Compound & Space group & Theory & Result \\
\hline
LaRh2ZnSi & P4/nmm & r2SCAN & zz component of the La electric-field-gradient tensor in its principal axis system 3.22 ×10²¹ V/m²; EFG asymmetry parameter η at the La site 0.00; magnitude of e²qQ/h at the La site 16.1 MHz; highest-frequency La NQR line 3.44 MHz; zz component of the Zn electric-field-gradient tensor in its principal axis system 0.27 ×10²¹ V/m²; EFG asymmetry parameter η at the Zn site 0.00 \\
Rh3Pd & P4/mmm & r2SCAN & imaginary dielectric function ε_2 (interband only) at 3 eV 14; imaginary dielectric function ε_2 (interband only) at 5 eV 3.7 \\